* ScNiRhPd (Pmmm): DFT-r2SCAN magnetic moment 0.27 μB/atom
* Co3CrN4 (I-42m): DFT-r2SCAN magnetic moment 0.13 μB/atom